First-principles data

compound, case, theory, computed energy band gap [eV]
Ge2PBr, "2D sheet, biaxially strained in plane by +1.2%", hybrid DFT (HSE06), 1.57